According to hybrid DFT (HSE06), Ga2STe2 (Imm2) has a volume per atom of 29.5 Å³/atom.
According to DFT-PBEsol, an orthorhombic palladium monosilicide(110) slab (4.4 Å thick film) (remark: doubtful) has an electronic density of states near the Fermi level (within about 0.2 eV) of 0.380 states/eV per atom.
According to PET-OMat-S (machine-learned potential), HgS3TeZn3 (P3m1) has an E_form of -0.50 eV atom⁻¹.
At the SevenNet-l3i5 (machine-learned potential) level, Br_Te (7-fold site) in Sc7Si2Te2 (Imm2) (substituted fraction x = 1/6) shows a substitutional energy of 0.48 eV.
At the hybrid DFT (HSE06) level, Cu6GeZn5 (P2/m) shows an electronic density of states near the Fermi level (within about 0.4 eV) of 0.215 states/eV per atom.
At the DFT (r2SCAN) level, a neutral H interstitial in MnRu2As (P4/mmm) (32-atom cell) (remark: doubtful: two programs disagree under PBEsol) shows a maximum spin magnetic moment on a single atom of 3.650 Bohr magnetons.
At the DD-r2SCANH level, neutral C_I in Ba2CI2N2 (C2/m) (28-site supercell) (remark: doubtful: differences from other cells or methods may come from unequal k-meshes, smearings or other settings) shows a maximum spin magnetic moment on a single atom of 1.223 Bohr magnetons.
According to DFT-PBEsol, Re_Ti in anti-CdI2-type dititanium oxide (P-3m1) (substituted fraction x = 1/18) has an electronic density of states near the Fermi level (within about 0.4 eV) of 0.513 states/eV per atom.
According to DFT-PBEsol, neutral Al_Pt (site 2 of 3) in Al3CuPt4Sr2 (P-4m2) (30 atoms per supercell, pure elements as reference) has a defect formation enthalpy ΔHf of 1.58 eV.
According to DFT (r2SCAN), a neutral Tl vacancy in YTlSeTe (R3m) (28-atom cell, from the pure elements) has a defect formation enthalpy ΔHf of 1.24 eV.
According to OFR2, Mo3N6TiZr2 (P312) has an electronic density of states near the Fermi level (within about 0.4 eV) of 0.351 states/eV per atom.
At the DFT (r2SCAN) level, a Ni4Rh(110) slab (I4/m) (4.0 Å thick film) shows an electronic density of states near the Fermi level (within about 0.2 eV) of 1.276 states/eV per atom, a spin polarisation in the vicinity of the Fermi level of -73.70 % and a maximum spin magnetic moment on a single atom of 1.036 Bohr magnetons.
At the hybrid DFT (HSE06) level, Hf5Bi4 (I4/m) (remark: doubtful: it includes the strain energy of another functional's geometry) shows an E_form of -0.23 eV atom⁻¹.
According to PBEsol+DMFT, Te_Cl in Cl2PdSe6 (P21/c) (25% Te doping) has a maximum long-time d-shell magnetic moment in the paramagnetic phase of 0.065 Bohr magnetons and a largest instantaneous d-shell magnetic moment of 0.849 Bohr magnetons.
At the r2SCAN+SOC level, Ge_Bi in Ag4BiSb (F-43m) (substituted fraction x = 1/4) shows an electronic density of states near the Fermi level (within about 0.4 eV) of 0.382 states/eV per atom.
According to mBEEF, the (001) surface of Sc6AlN7 (C2/m) (13.8 Å film) has an IP of 3.95 eV.
At the DFT (r2SCAN) level, Au12Zn3Cu (Im-3m) shows a volume per atom of 16.6 Å³/atom.
At the HSE03 level, a RhSrZn(100) slab (P4/nmm) (4.5 Å thick film) shows a work function φ of 2.85 eV.
According to DFT (LDA), neutral V_Ba in Ag3Al4Ba2Sn (P-4m2) (30-site supercell) has an electronic density of states near the Fermi level (within about 0.4 eV) of 0.550 states/eV per atom.
At the DFT (r2SCAN) level, Sn substituting for In in Y3InO (Pm-3m) (1 in 8) shows an a of 4.770 Å, a mean dopant–neighbour distance over the 12 closest atoms of 3.361 Å and a relative change in volume per atom of -0.107 %.
According to DFT-PBEsol, an AsS2Y3(10-10) slab (P-3m1) (13.6 Å thick film) has an electronic density of states near the Fermi level (within about 0.2 eV) of 0.427 states/eV per atom.
At the r2SCAN+SOC level, a Bi4SeY5(110) slab (I4/m) (20.6 Å thick film) (remark: doubtful: it includes the strain energy of another functional's geometry) shows a surface formation energy of 0.83 J/m^2.
At the N12 level, a F7RbTl2(100) slab (Cmmm) (3.4 Å thick film) (remark: doubtful: it includes the strain energy of another functional's geometry) shows a surface formation energy of 0.32 J/m^2.
At the HISS level, a Fe2IrZr3(110) slab (P4/mmm) (9.0 Å thick film) shows a calculated E_gap of 0.00 eV.